DFT results

intermetallic FeNi3 (I4/mmm) was studied in OFR2, where its DOS within ~0.2 eV of EF equals 0.957 states/eV per atom, its Fermi velocity averaged over the Fermi surface equals 2.468 10⁵ m/s, its spin polarisation near the Fermi level equals -66.92 % and its maximum local spin moment equals 2.883 μ_B. In experiments on FeNi3 (Cu3Au type, Pm-3m), the ordered moment is 2.97 μB (for Fe, ordered, neutron diffraction). InAlPAs (Pmm2) (+1.5% uniaxial strain along [001]) was studied in GFN1-xTB (tight binding), where its atomic volume equals 24.2 Å³ per atom.